* the aqueous equilibrium [As(OH)3] + C2H4O2 ⇌ [As(C2H3O2)(OH)2] + H2O, ligand, in any protonation state: acetate: PBE0-D3(BJ)/SMD//B3LYP-D4 with no outer waters (remark: not checked against measurements, and ωB97M-V/SMD's mean absolute error on binding constants is 8.1 log units) log10 equilibrium constant (25 °C) -3.1